Relaxed structures from a DFT study of Mg on Si's site at the threading edge (a-type) dislocation in SiC (P63mc)

They can include metastable forms and reference structures, such as a clean host or a free molecule. Learned potentials proposed many of the starting structures, and made any amorphous part.

The defect in the perfect supercell (C240MgSi239, charge -1, net moment 1 μB), relaxed in r2SCAN:
480
Lattice="15.3883 -15.992 0 15.3883 15.992 0 0 0 10.0766" pbc="T T T"
Si 13.855 -13.292 0.013
Si 12.31 -10.645 0.002
Si 18.479 -10.643 0
Si 21.54 -0.001 -0.001
Si 24.609 -0.007 0.002
Si 27.673 -0.021 0.013
Si 23.083 2.664 -0.001
Si 26.16 2.666 0.002
Si 24.622 5.332 -0.001
Si 12.302 10.64 0
C 13.852 -13.32 1.896
C 16.928 -13.322 1.887
C 12.311 -10.655 1.889
C 15.39 -10.655 1.886
C 18.469 -10.652 1.888
C 7.695 -7.996 1.887
C 10.772 -7.993 1.888
C 13.85 -7.992 1.887
C 16.928 -7.991 1.887
C 20.006 -7.991 1.888
C 6.156 -5.332 1.886
C 9.233 -5.33 1.887
C 12.311 -5.328 1.887
C 15.388 -5.327 1.887
C 18.466 -5.328 1.887
C 21.543 -5.329 1.887
C 24.618 -5.334 1.887
C 4.616 -2.666 1.883
C 7.695 -2.666 1.886
C 10.772 -2.665 1.887
C 13.85 -2.664 1.887
C 16.927 -2.664 1.887
C 20.004 -2.664 1.887
C 23.08 -2.666 1.888
C 26.156 -2.67 1.886
C 3.075 0.001 1.885
C 6.16 -0.001 1.887
C 9.235 -0.001 1.887
C 12.312 0 1.887
C 15.389 0 1.887
C 18.465 0 1.887
C 21.542 -0.001 1.888
C 24.617 -0.003 1.889
C 27.695 -0.005 1.895
C 4.618 2.667 1.887
C 7.695 2.664 1.887
C 10.772 2.664 1.887
C 13.85 2.664 1.887
C 16.928 2.665 1.887
C 20.005 2.665 1.887
C 23.083 2.664 1.888
C 26.161 2.666 1.889
C 6.156 5.332 1.887
C 9.232 5.328 1.887
C 12.31 5.328 1.887
C 15.389 5.329 1.887
C 18.467 5.329 1.887
C 21.545 5.329 1.887
C 24.622 5.331 1.888
C 7.693 7.995 1.887
C 10.769 7.991 1.888
C 13.848 7.992 1.887
C 16.928 7.993 1.887
C 20.007 7.993 1.887
C 12.305 10.652 1.888
C 15.387 10.657 1.887
C 18.469 10.656 1.887
C 13.846 13.322 1.887
C 16.924 13.326 1.885
C 30.763 0.007 2.055
Si 15.394 -14.232 2.539
Si 16.93 -11.552 2.514
Si 13.853 -11.547 2.52
Si 9.234 -8.884 2.518
Si 12.312 -8.881 2.52
Si 15.39 -8.883 2.518
Si 18.467 -8.882 2.52
Si 21.542 -8.885 2.518
Si 7.693 -6.218 2.518
Si 10.771 -6.217 2.518
Si 13.85 -6.217 2.518
Si 16.927 -6.217 2.518
Si 20.005 -6.217 2.519
Si 23.082 -6.22 2.518
Si 6.151 -3.552 2.516
Si 9.231 -3.553 2.518
Si 12.31 -3.552 2.518
Si 15.388 -3.552 2.518
Si 18.466 -3.553 2.518
Si 21.544 -3.554 2.518
Si 24.622 -3.556 2.518
Si 1.518 -0.878 2.529
Si 4.609 -0.886 2.512
Si 7.692 -0.888 2.518
Si 10.771 -0.888 2.518
Si 13.849 -0.888 2.518
Si 16.927 -0.888 2.518
Si 20.004 -0.888 2.519
Si 23.081 -0.89 2.52
Si 26.161 -0.893 2.52
Si 29.255 -0.885 2.539
Si 3.072 1.775 2.515
Si 6.152 1.775 2.517
Si 9.231 1.776 2.518
Si 12.31 1.777 2.518
Si 15.388 1.777 2.518
Si 18.466 1.777 2.518
Si 21.545 1.776 2.519
Si 24.624 1.775 2.519
Si 27.705 1.774 2.518
Si 4.614 4.441 2.517
Si 7.692 4.44 2.518
Si 10.771 4.441 2.518
Si 13.849 4.442 2.518
Si 16.928 4.442 2.518
Si 20.006 4.442 2.518
Si 23.085 4.441 2.518
Si 26.163 4.442 2.519
Si 9.231 7.105 2.518
Si 12.31 7.106 2.518
Si 15.388 7.108 2.518
Si 18.466 7.108 2.518
Si 21.545 7.107 2.518
Si 10.77 9.769 2.519
Si 13.849 9.773 2.517
Si 16.926 9.774 2.517
Si 20.004 9.773 2.518
Si 12.314 12.436 2.514
Si 15.387 12.442 2.515
Si 18.459 12.442 2.512
C 15.39 -14.194 4.439
C 13.849 -11.539 4.412
C 16.93 -11.539 4.408
C 9.234 -8.884 4.413
C 12.311 -8.88 4.414
C 15.389 -8.878 4.412
C 18.467 -8.878 4.413
C 21.542 -8.884 4.413
C 7.696 -6.22 4.412
C 10.772 -6.217 4.413
C 13.85 -6.215 4.413
C 16.927 -6.215 4.413
C 20.004 -6.216 4.413
C 23.079 -6.221 4.413
C 6.157 -3.555 4.411
C 9.234 -3.554 4.412
C 12.311 -3.552 4.413
C 15.388 -3.551 4.413
C 18.465 -3.552 4.413
C 21.541 -3.553 4.413
C 24.616 -3.557 4.412
C 1.553 -0.898 4.433
C 4.622 -0.891 4.406
C 7.697 -0.889 4.412
C 10.774 -0.888 4.413
C 13.85 -0.888 4.413
C 16.927 -0.887 4.413
C 20.003 -0.888 4.413
C 23.079 -0.89 4.414
C 26.152 -0.894 4.412
C 29.22 -0.902 4.439
C 3.077 1.778 4.412
C 6.155 1.777 4.413
C 9.233 1.776 4.413
C 12.311 1.777 4.413
C 15.389 1.777 4.413
C 18.466 1.777 4.413
C 21.544 1.776 4.413
C 24.622 1.776 4.414
C 27.702 1.775 4.414
C 4.616 4.443 4.413
C 7.693 4.441 4.413
C 10.771 4.441 4.413
C 13.85 4.441 4.413
C 16.928 4.442 4.413
C 20.006 4.441 4.413
C 23.084 4.441 4.413
C 26.162 4.442 4.414
C 9.23 7.104 4.413
C 12.309 7.105 4.413
C 15.388 7.106 4.413
C 18.467 7.106 4.413
C 21.546 7.106 4.413
C 10.767 9.767 4.413
C 13.848 9.77 4.413
C 16.927 9.771 4.413
C 20.008 9.769 4.412
C 12.302 12.429 4.408
C 15.387 12.436 4.413
C 18.47 12.432 4.406
Si 13.856 -13.319 5.036
Si 16.927 -13.317 5.04
Si 12.313 -10.659 5.037
Si 15.392 -10.658 5.036
Si 18.466 -10.658 5.036
Si 7.695 -7.996 5.036
Si 10.773 -7.994 5.037
Si 13.851 -7.993 5.037
Si 16.928 -7.993 5.037
Si 20.004 -7.994 5.037
Si 6.155 -5.33 5.036
Si 9.233 -5.33 5.036
Si 12.311 -5.329 5.037
Si 15.389 -5.329 5.037
Si 18.466 -5.329 5.037
Si 21.543 -5.33 5.037
Si 24.619 -5.333 5.037
Si 4.614 -2.665 5.034
Si 7.693 -2.665 5.036
Si 10.771 -2.665 5.036
Si 13.849 -2.664 5.037
Si 16.927 -2.664 5.037
Si 20.005 -2.665 5.037
Si 23.082 -2.667 5.037
Si 26.159 -2.671 5.036
Si 0.001 -0.001 5.038
Si 3.081 -0.005 5.038
Si 6.153 -0.002 5.035
Si 9.232 -0.001 5.036
Si 12.31 0 5.036
Si 15.388 0.001 5.037
Si 18.466 0.001 5.037
Si 21.543 -0.001 5.037
Si 24.621 -0.003 5.037
Si 27.696 -0.01 5.036
Si 4.611 2.663 5.038
Si 7.691 2.663 5.037
Si 10.77 2.664 5.037
Si 13.849 2.666 5.037
Si 16.928 2.666 5.037
Si 20.006 2.665 5.037
Si 23.086 2.664 5.037
Si 26.166 2.662 5.037
Si 6.152 5.329 5.037
Si 9.23 5.328 5.037
Si 12.309 5.33 5.037
Si 15.388 5.331 5.037
Si 18.467 5.331 5.037
Si 21.546 5.33 5.037
Si 24.624 5.33 5.037
Si 7.692 7.994 5.037
Si 10.769 7.993 5.037
Si 13.849 7.997 5.037
Si 16.927 7.998 5.037
Si 20.006 7.996 5.036
Si 12.308 10.658 5.036
Si 15.388 10.665 5.038
Si 18.467 10.662 5.035
Si 13.841 13.32 5.04
Si 16.932 13.324 5.038
C 13.848 -13.311 6.918
C 16.933 -13.307 6.914
C 12.31 -10.656 6.926
C 15.389 -10.654 6.925
C 18.469 -10.653 6.924
C 7.695 -7.997 6.925
C 10.772 -7.993 6.925
C 13.85 -7.991 6.926
C 16.928 -7.99 6.925
C 20.006 -7.991 6.925
C 6.157 -5.332 6.925
C 9.233 -5.33 6.925
C 12.311 -5.329 6.925
C 15.388 -5.328 6.925
C 18.466 -5.328 6.925
C 21.543 -5.329 6.925
C 24.618 -5.334 6.925
C 4.618 -2.667 6.923
C 7.695 -2.666 6.924
C 10.773 -2.665 6.925
C 13.85 -2.664 6.925
C 16.927 -2.664 6.925
C 20.004 -2.664 6.926
C 23.08 -2.666 6.926
C 26.155 -2.67 6.925
C 0.007 -0.004 6.945
C 3.091 -0.003 6.914
C 6.16 -0.001 6.923
C 9.236 -0.001 6.925
C 12.312 0 6.925
C 15.389 0 6.925
C 18.465 0 6.926
C 21.542 0 6.926
C 24.617 -0.002 6.926
C 27.684 -0.006 6.918
C 4.617 2.667 6.928
C 7.695 2.664 6.925
C 10.772 2.664 6.925
C 13.85 2.664 6.925
C 16.928 2.665 6.925
C 20.005 2.665 6.926
C 23.083 2.665 6.926
C 26.161 2.665 6.928
C 6.156 5.332 6.926
C 9.232 5.328 6.925
C 12.31 5.328 6.925
C 15.389 5.329 6.925
C 18.467 5.329 6.925
C 21.545 5.329 6.925
C 24.622 5.331 6.926
C 7.693 7.995 6.925
C 10.769 7.99 6.925
C 13.849 7.992 6.926
C 16.928 7.993 6.925
C 20.007 7.992 6.925
C 12.305 10.652 6.924
C 15.387 10.657 6.928
C 18.468 10.655 6.923
C 13.835 13.311 6.914
C 16.936 13.315 6.914
Si 29.227 0.895 7.526
Si 12.313 -12.435 7.558
Si 15.395 -12.437 7.554
Si 18.467 -12.431 7.564
Si 10.773 -9.77 7.556
Si 13.852 -9.77 7.556
Si 16.93 -9.77 7.556
Si 20.006 -9.769 7.557
Si 9.233 -7.106 7.556
Si 12.311 -7.106 7.556
Si 15.389 -7.105 7.556
Si 18.467 -7.105 7.556
Si 21.544 -7.106 7.557
Si 4.614 -4.442 7.556
Si 7.693 -4.441 7.556
Si 10.771 -4.441 7.556
Si 13.849 -4.441 7.556
Si 16.927 -4.441 7.556
Si 20.005 -4.441 7.556
Si 23.083 -4.443 7.557
Si 26.16 -4.447 7.556
Si 3.072 -1.774 7.554
Si 6.152 -1.776 7.556
Si 9.232 -1.777 7.556
Si 12.31 -1.777 7.556
Si 15.388 -1.776 7.556
Si 18.466 -1.776 7.556
Si 21.544 -1.777 7.557
Si 24.622 -1.78 7.556
Si 27.702 -1.784 7.554
Si 1.566 0.91 7.567
Si 4.617 0.886 7.563
Si 7.694 0.887 7.556
Si 10.772 0.888 7.556
Si 13.85 0.888 7.556
Si 16.927 0.889 7.556
Si 20.005 0.888 7.557
Si 23.082 0.887 7.556
Si 26.159 0.886 7.558
Si 6.153 3.553 7.558
Si 9.231 3.552 7.556
Si 12.31 3.553 7.556
Si 15.388 3.553 7.556
Si 18.467 3.554 7.556
Si 21.545 3.553 7.557
Si 24.624 3.553 7.557
Si 7.693 6.218 7.557
Si 10.77 6.216 7.557
Si 13.849 6.218 7.556
Si 16.928 6.219 7.556
Si 20.007 6.218 7.556
Si 23.084 6.219 7.556
Si 9.232 8.882 7.556
Si 12.308 8.88 7.557
Si 15.388 8.884 7.558
Si 18.468 8.883 7.556
Si 21.544 8.885 7.556
Si 13.844 11.544 7.564
Si 16.929 11.548 7.563
Si 15.384 14.18 7.567
C 15.396 -12.427 9.449
C 4.619 -4.446 9.45
C 3.074 -1.776 9.447
C 6.158 -1.779 9.45
C 27.695 -1.789 9.449
C 1.702 0.999 9.379
C 29.026 1.011 9.37
C 15.374 14.017 9.379
C 12.298 -12.414 9.453
C 18.489 -12.394 9.456
C 10.768 -9.765 9.451
C 13.851 -9.765 9.451
C 16.931 -9.762 9.451
C 20.015 -9.756 9.451
C 9.232 -7.105 9.451
C 12.31 -7.104 9.451
C 15.389 -7.102 9.451
C 18.468 -7.102 9.451
C 21.547 -7.102 9.451
C 26.155 -4.451 9.451
C 7.695 -4.443 9.45
C 10.772 -4.441 9.451
C 13.849 -4.44 9.451
C 16.927 -4.439 9.451
C 20.005 -4.44 9.451
C 23.081 -4.442 9.451
C 9.235 -1.778 9.451
C 12.311 -1.777 9.451
C 15.388 -1.776 9.451
C 18.465 -1.776 9.451
C 21.542 -1.777 9.451
C 24.617 -1.781 9.451
C 4.653 0.889 9.454
C 7.708 0.888 9.45
C 10.777 0.887 9.451
C 13.851 0.887 9.451
C 16.927 0.888 9.451
C 20.003 0.888 9.451
C 23.075 0.888 9.451
C 26.134 0.888 9.453
C 6.163 3.558 9.451
C 9.235 3.552 9.451
C 12.312 3.551 9.451
C 15.389 3.551 9.451
C 18.466 3.551 9.451
C 21.544 3.552 9.451
C 24.619 3.555 9.452
C 7.697 6.22 9.451
C 10.77 6.211 9.451
C 13.849 6.213 9.451
C 16.928 6.214 9.451
C 20.008 6.213 9.451
C 23.083 6.219 9.451
C 9.232 8.881 9.451
C 12.302 8.865 9.451
C 15.388 8.873 9.451
C 18.473 8.87 9.451
C 21.545 8.882 9.451
C 13.824 11.507 9.456
C 16.945 11.516 9.454
Si 16.957 -13.322 10.064
Si 15.394 -10.657 10.074
Si 7.694 -7.995 10.075
Si 10.771 -7.991 10.075
Si 13.851 -7.992 10.075
Si 16.929 -7.992 10.075
Si 20.009 -7.988 10.075
Si 6.154 -5.33 10.074
Si 9.232 -5.329 10.075
Si 12.31 -5.329 10.075
Si 15.388 -5.328 10.075
Si 18.466 -5.328 10.075
Si 21.545 -5.329 10.075
Si 24.62 -5.334 10.075
Si 4.607 -2.661 10.07
Si 7.692 -2.665 10.074
Si 10.771 -2.665 10.075
Si 13.849 -2.664 10.075
Si 16.927 -2.664 10.075
Si 20.005 -2.665 10.075
Si 23.082 -2.667 10.075
Si 26.161 -2.673 10.074
Mg 0.037 -0.022 10.054
Si 3.081 0.02 10.061
Si 6.167 0 10.075
Si 9.237 0 10.075
Si 12.312 0 10.075
Si 15.389 0 10.075
Si 18.465 0 10.075
Si 4.619 2.668 10.072
Si 7.695 2.664 10.074
Si 10.772 2.664 10.075
Si 13.85 2.664 10.075
Si 16.928 2.665 10.075
Si 20.005 2.665 10.075
Si 6.157 5.333 10.074
Si 9.232 5.327 10.075
Si 12.31 5.328 10.075
Si 15.389 5.329 10.075
Si 18.467 5.329 10.075
Si 21.545 5.328 10.075
Si 7.694 7.996 10.075
Si 10.768 7.987 10.075
Si 13.848 7.991 10.074
Si 16.928 7.992 10.074
Si 20.007 7.991 10.075
Si 18.471 10.648 10.075
Si 15.387 10.656 10.072
Si 13.861 13.297 10.064
Si 16.911 13.312 10.061

The defect in the perfect supercell (C240MgSi239, charge -1, net moment 1 μB), relaxed in r2SCAN:
480
Lattice="15.3883 -15.992 0 15.3883 15.992 0 0 0 10.0766" pbc="T T T"
Si 16.933 -13.345 0.015
Si 7.695 -7.998 -0.001
Si 6.155 -5.334 0.001
Si 9.233 -5.332 -0.001
Si 4.614 -2.667 0.002
Si 7.693 -2.666 0.001
Si 10.771 -2.665 0
Si 0.019 0.004 0.015
Si 3.064 0.007 0.029
Si 6.154 0.002 0.002
Si 9.234 0.001 0.001
Si 12.311 0 0
Si 7.692 2.668 0.001
Si 10.771 2.666 0
Si 13.85 2.665 -0.001
Si 16.928 2.665 -0.001
Si 6.154 5.333 -0.001
Si 9.232 5.331 0
Si 12.31 5.33 0
Si 15.388 5.33 -0.001
Si 18.466 5.33 -0.001
Si 10.771 7.995 -0.001
Si 13.849 7.995 -0.001
Si 16.926 7.995 0
Si 20.005 7.994 0
Si 15.386 10.66 -0.001
Si 18.463 10.66 0.001
C 13.852 -13.328 1.884
C 16.928 -13.306 1.911
C 12.312 -10.661 1.886
C 15.386 -10.654 1.88
C 18.47 -10.652 1.882
C 7.695 -7.998 1.888
C 10.773 -7.996 1.887
C 13.848 -7.992 1.886
C 16.927 -7.991 1.885
C 20.006 -7.99 1.887
C 6.157 -5.335 1.89
C 9.234 -5.332 1.888
C 12.31 -5.329 1.887
C 15.388 -5.328 1.886
C 18.466 -5.327 1.886
C 21.544 -5.328 1.887
C 24.62 -5.332 1.887
C 4.62 -2.673 1.89
C 7.696 -2.667 1.89
C 10.773 -2.665 1.889
C 13.849 -2.664 1.888
C 16.927 -2.663 1.887
C 20.004 -2.663 1.887
C 23.081 -2.664 1.886
C 26.157 -2.668 1.885
C 3.099 -0.013 1.921
C 6.163 -0.001 1.89
C 9.236 0 1.89
C 12.312 0 1.888
C 15.389 0.001 1.888
C 18.465 0.001 1.887
C 21.542 0.001 1.887
C 24.618 0 1.885
C 27.692 -0.002 1.879
C 30.759 -0.012 1.911
C 4.617 2.667 1.889
C 7.695 2.666 1.89
C 10.772 2.665 1.889
C 13.85 2.665 1.888
C 16.927 2.665 1.888
C 20.005 2.665 1.888
C 23.083 2.665 1.887
C 26.161 2.664 1.886
C 6.156 5.333 1.889
C 9.233 5.33 1.889
C 12.31 5.329 1.889
C 15.388 5.33 1.888
C 18.466 5.33 1.888
C 21.544 5.33 1.888
C 24.622 5.33 1.887
C 7.694 7.997 1.888
C 10.77 7.993 1.888
C 13.849 7.994 1.888
C 16.927 7.994 1.889
C 20.005 7.994 1.889
C 12.307 10.656 1.887
C 15.387 10.658 1.889
C 18.466 10.659 1.89
C 13.844 13.317 1.881
C 16.926 13.324 1.889
Si 15.393 -14.218 2.529
Si 13.855 -11.554 2.517
Si 16.927 -11.536 2.519
Si 9.235 -8.887 2.518
Si 12.313 -8.887 2.518
Si 15.388 -8.884 2.516
Si 18.467 -8.882 2.517
Si 21.542 -8.883 2.519
Si 7.695 -6.222 2.52
Si 10.773 -6.221 2.519
Si 13.849 -6.219 2.518
Si 16.927 -6.218 2.517
Si 20.005 -6.216 2.518
Si 23.082 -6.218 2.518
Si 6.156 -3.557 2.52
Si 9.233 -3.555 2.52
Si 12.311 -3.553 2.519
Si 15.388 -3.553 2.518
Si 18.466 -3.552 2.518
Si 21.544 -3.552 2.517
Si 24.621 -3.554 2.517
Si 1.534 -0.887 2.525
Si 4.625 -0.895 2.523
Si 7.696 -0.888 2.52
Si 10.773 -0.888 2.52
Si 13.85 -0.888 2.519
Si 16.927 -0.888 2.518
Si 20.005 -0.887 2.518
Si 23.083 -0.888 2.517
Si 26.16 -0.888 2.515
Si 29.226 -0.896 2.518
Si 3.073 1.78 2.526
Si 6.151 1.778 2.521
Si 9.231 1.778 2.52
Si 12.31 1.777 2.52
Si 15.388 1.777 2.519
Si 18.467 1.777 2.518
Si 21.545 1.777 2.518
Si 24.625 1.776 2.517
Si 27.705 1.774 2.516
Si 4.612 4.443 2.519
Si 7.691 4.443 2.52
Si 10.77 4.442 2.52
Si 13.849 4.442 2.519
Si 16.927 4.442 2.519
Si 20.006 4.442 2.519
Si 23.085 4.441 2.518
Si 26.165 4.44 2.518
Si 9.231 7.107 2.519
Si 12.309 7.107 2.519
Si 15.388 7.108 2.519
Si 18.466 7.107 2.52
Si 21.545 7.106 2.519
Si 10.77 9.771 2.518
Si 13.848 9.773 2.519
Si 16.925 9.773 2.52
Si 20.004 9.772 2.52
Si 12.309 12.436 2.517
Si 15.385 12.44 2.519
Si 18.463 12.44 2.521
C 15.39 -14.217 4.419
C 13.852 -11.549 4.412
C 16.928 -11.518 4.392
C 9.234 -8.886 4.413
C 12.311 -8.883 4.412
C 15.386 -8.874 4.41
C 18.469 -8.872 4.41
C 21.543 -8.882 4.413
C 7.697 -6.222 4.414
C 10.773 -6.219 4.413
C 13.848 -6.214 4.412
C 16.927 -6.212 4.411
C 20.005 -6.213 4.412
C 23.08 -6.219 4.412
C 6.16 -3.56 4.415
C 9.235 -3.555 4.415
C 12.311 -3.552 4.413
C 15.388 -3.55 4.412
C 21.542 -3.551 4.412
C 24.616 -3.556 4.411
C 18.465 -3.55 4.412
C 1.534 -0.893 4.417
C 4.64 -0.903 4.41
C 7.701 -0.89 4.415
C 10.775 -0.888 4.414
C 13.85 -0.887 4.413
C 16.927 -0.886 4.413
C 20.003 -0.887 4.412
C 23.078 -0.888 4.412
C 26.15 -0.892 4.41
C 29.211 -0.906 4.391
C 3.078 1.783 4.417
C 6.157 1.776 4.416
C 9.234 1.777 4.415
C 12.311 1.777 4.414
C 15.388 1.778 4.414
C 18.466 1.778 4.413
C 21.543 1.778 4.413
C 24.621 1.776 4.412
C 27.699 1.774 4.412
C 4.615 4.445 4.415
C 7.693 4.442 4.415
C 10.771 4.442 4.414
C 13.849 4.442 4.414
C 16.927 4.442 4.414
C 20.005 4.442 4.413
C 23.083 4.442 4.413
C 26.162 4.441 4.412
C 9.231 7.106 4.413
C 12.309 7.106 4.414
C 15.388 7.106 4.414
C 18.466 7.106 4.414
C 21.544 7.106 4.414
C 10.767 9.768 4.412
C 13.847 9.77 4.414
C 16.926 9.771 4.415
C 20.006 9.77 4.415
C 12.302 12.429 4.41
C 15.385 12.436 4.415
C 18.467 12.436 4.416
Si 13.858 -13.332 5.042
Si 16.925 -13.296 5.048
Si 12.317 -10.665 5.037
Si 15.391 -10.654 5.038
Si 18.463 -10.651 5.04
Si 7.697 -7.999 5.037
Si 10.775 -7.998 5.037
Si 13.85 -7.993 5.036
Si 16.927 -7.992 5.035
Si 20.005 -7.99 5.037
Si 6.157 -5.335 5.039
Si 9.235 -5.332 5.038
Si 12.311 -5.329 5.037
Si 15.388 -5.328 5.036
Si 18.465 -5.328 5.036
Si 21.543 -5.328 5.036
Si 24.619 -5.331 5.036
Si 4.619 -2.672 5.042
Si 7.695 -2.667 5.039
Si 10.773 -2.665 5.038
Si 13.85 -2.664 5.037
Si 16.927 -2.664 5.036
Si 20.004 -2.664 5.036
Si 23.081 -2.664 5.036
Si 26.157 -2.667 5.035
Si 3.079 -0.002 5.005
Si 6.161 0 5.042
Si 9.236 0 5.039
Si 12.312 0.001 5.038
Si 15.389 0.001 5.037
Si 18.466 0.001 5.037
Si 21.543 0 5.036
Si 24.619 -0.001 5.036
Si 27.695 -0.007 5.038
Si 30.749 -0.014 5.048
Si 4.612 2.665 5.043
Si 7.692 2.665 5.04
Si 10.771 2.666 5.038
Si 13.849 2.666 5.038
Si 16.928 2.666 5.037
Si 20.006 2.665 5.037
Si 23.085 2.664 5.037
Si 26.166 2.662 5.037
Si 6.151 5.331 5.039
Si 9.23 5.33 5.038
Si 12.309 5.33 5.038
Si 15.388 5.331 5.038
Si 18.467 5.331 5.038
Si 21.546 5.33 5.037
Si 24.626 5.328 5.037
Si 7.692 7.996 5.037
Si 10.768 7.994 5.037
Si 13.848 7.996 5.038
Si 16.927 7.996 5.038
Si 20.006 7.995 5.038
Si 12.306 10.657 5.037
Si 15.386 10.663 5.039
Si 18.465 10.661 5.04
Si 13.839 13.324 5.04
Si 16.924 13.329 5.043
C 3.288 -0.123 6.846
C 13.855 -13.33 6.926
C 16.944 -13.15 6.861
C 12.31 -10.661 6.925
C 15.375 -10.631 6.926
C 18.488 -10.621 6.927
C 7.696 -8 6.926
C 10.772 -7.996 6.926
C 13.844 -7.984 6.925
C 16.927 -7.984 6.923
C 20.013 -7.979 6.925
C 6.16 -5.34 6.927
C 9.234 -5.332 6.927
C 12.309 -5.326 6.926
C 15.387 -5.325 6.925
C 18.466 -5.324 6.925
C 21.545 -5.324 6.925
C 24.618 -5.333 6.925
C 4.632 -2.691 6.93
C 7.698 -2.668 6.928
C 10.773 -2.664 6.927
C 13.85 -2.663 6.926
C 16.926 -2.662 6.925
C 20.003 -2.662 6.925
C 23.079 -2.664 6.924
C 26.151 -2.671 6.923
C 30.634 -0.103 6.861
C 6.185 -0.002 6.93
C 9.242 0 6.928
C 12.314 0.001 6.927
C 15.389 0.001 6.926
C 18.464 0.001 6.925
C 21.539 0.001 6.925
C 24.608 0 6.924
C 27.666 -0.004 6.925
C 4.621 2.674 6.93
C 7.698 2.668 6.929
C 10.774 2.666 6.927
C 13.85 2.665 6.927
C 16.927 2.665 6.926
C 20.004 2.665 6.926
C 23.082 2.666 6.925
C 26.159 2.665 6.925
C 6.16 5.337 6.927
C 9.234 5.33 6.927
C 12.311 5.329 6.927
C 15.389 5.329 6.926
C 18.466 5.329 6.926
C 21.544 5.329 6.926
C 24.622 5.33 6.925
C 7.695 7.998 6.926
C 10.769 7.99 6.926
C 13.848 7.991 6.927
C 16.927 7.991 6.927
C 20.005 7.993 6.927
C 12.301 10.645 6.925
C 15.385 10.652 6.927
C 18.465 10.654 6.929
C 13.827 13.286 6.927
C 16.921 13.317 6.93
Si 15.411 -12.427 7.543
Si 18.451 -12.412 7.545
Si 29.24 0.862 7.542
Si 15.358 14.214 7.545
Si 12.322 -12.445 7.555
Si 10.775 -9.776 7.556
Si 13.847 -9.763 7.554
Si 16.929 -9.766 7.552
Si 20.011 -9.755 7.556
Si 9.235 -7.11 7.557
Si 12.309 -7.104 7.556
Si 15.387 -7.104 7.555
Si 18.467 -7.103 7.555
Si 21.546 -7.1 7.556
Si 4.619 -4.459 7.563
Si 7.695 -4.445 7.559
Si 10.772 -4.441 7.557
Si 13.849 -4.441 7.556
Si 16.927 -4.44 7.556
Si 20.005 -4.439 7.556
Si 23.083 -4.439 7.556
Si 26.158 -4.445 7.555
Si 3.078 -1.81 7.573
Si 6.158 -1.78 7.562
Si 9.235 -1.776 7.559
Si 12.311 -1.776 7.558
Si 15.388 -1.776 7.557
Si 18.465 -1.776 7.556
Si 21.543 -1.776 7.556
Si 24.619 -1.776 7.554
Si 27.695 -1.782 7.552
Mg 1.51 0.906 7.568
Si 4.644 0.904 7.573
Si 7.708 0.893 7.563
Si 10.776 0.889 7.559
Si 13.851 0.889 7.558
Si 16.927 0.889 7.557
Si 20.004 0.889 7.556
Si 23.079 0.888 7.556
Si 26.151 0.886 7.554
Si 6.154 3.56 7.559
Si 9.233 3.555 7.559
Si 12.311 3.554 7.558
Si 15.389 3.554 7.557
Si 18.467 3.553 7.557
Si 21.545 3.553 7.557
Si 24.626 3.552 7.556
Si 7.694 6.221 7.557
Si 10.77 6.217 7.558
Si 13.849 6.217 7.558
Si 16.927 6.217 7.558
Si 20.006 6.217 7.558
Si 23.085 6.216 7.557
Si 9.232 8.884 7.556
Si 12.306 8.877 7.557
Si 15.387 8.881 7.558
Si 18.465 8.881 7.559
Si 21.546 8.878 7.559
Si 13.838 11.534 7.556
Si 16.921 11.547 7.559
C 15.395 -12.438 9.448
C 13.848 -9.769 9.449
C 16.928 -9.768 9.448
C 15.388 -7.104 9.45
C 24.62 -1.777 9.45
C 27.697 -1.78 9.448
C 26.157 0.888 9.449
C 29.242 0.883 9.448
C 12.313 -12.439 9.45
C 18.468 -12.432 9.451
C 10.772 -9.773 9.451
C 20.01 -9.765 9.451
C 9.233 -7.108 9.452
C 12.309 -7.105 9.451
C 18.467 -7.104 9.45
C 21.546 -7.103 9.451
C 4.618 -4.449 9.455
C 7.694 -4.444 9.453
C 10.771 -4.441 9.452
C 13.849 -4.44 9.451
C 16.927 -4.44 9.451
C 20.005 -4.44 9.451
C 23.083 -4.44 9.45
C 26.159 -4.444 9.45
C 3.079 -1.781 9.461
C 6.156 -1.778 9.455
C 9.234 -1.777 9.454
C 12.311 -1.776 9.452
C 15.388 -1.776 9.451
C 18.465 -1.776 9.451
C 21.543 -1.776 9.45
C 4.621 0.888 9.461
C 7.7 0.89 9.455
C 10.774 0.889 9.453
C 13.85 0.889 9.452
C 16.927 0.889 9.452
C 20.004 0.889 9.451
C 23.08 0.889 9.451
C 6.158 3.557 9.454
C 9.235 3.554 9.453
C 12.312 3.553 9.453
C 15.389 3.553 9.452
C 18.466 3.553 9.452
C 21.544 3.553 9.451
C 24.622 3.553 9.451
C 7.696 6.221 9.452
C 10.772 6.217 9.452
C 13.85 6.216 9.452
C 16.927 6.217 9.453
C 20.005 6.217 9.452
C 23.083 6.217 9.452
C 9.234 8.884 9.451
C 12.309 8.879 9.452
C 15.388 8.88 9.453
C 18.466 8.881 9.453
C 21.545 8.881 9.453
C 13.846 11.541 9.451
C 16.926 11.544 9.454
C 15.384 14.21 9.45
C 1.553 0.88 9.633
Si 13.861 -13.333 10.066
Si 12.315 -10.665 10.073
Si 15.39 -10.668 10.068
Si 18.467 -10.662 10.071
Si 10.773 -7.998 10.075
Si 13.85 -7.998 10.074
Si 16.927 -7.997 10.073
Si 20.006 -7.994 10.075
Si 12.31 -5.331 10.075
Si 15.388 -5.331 10.074
Si 18.466 -5.33 10.074
Si 21.545 -5.328 10.075
Si 24.622 -5.33 10.074
Si 13.849 -2.665 10.075
Si 16.927 -2.665 10.075
Si 20.005 -2.664 10.074
Si 23.084 -2.664 10.074
Si 26.162 -2.665 10.073
Si 15.389 0 10.075
Si 18.466 0 10.075
Si 21.544 0.001 10.074
Si 24.624 0.001 10.073
Si 27.706 0.002 10.068
Si 4.609 2.67 10.075
Si 20.006 2.665 10.075
Si 23.085 2.665 10.074
Si 26.166 2.664 10.073
Si 21.545 5.329 10.075
Si 24.624 5.329 10.075
Si 7.694 7.997 10.075
Si 12.31 10.659 10.075
Si 13.851 13.326 10.07
Si 16.919 13.329 10.074
